Calculations on RbBrF2 in R-3m, rhombohedral ((0001) plane strained biaxially by -2.25%) with PBEsol yield an energy relative to the unstrained cell of 1.538 meV/atom and a mean in-plane stress, positive in tension of -0.411 GPa.